Formula; Symmetry; Method; Shear modulus [GPa]; Young's modulus [GPa]
triclinic Ga₇AlO₁₂; P-1, triclinic; r²SCAN; 84; 218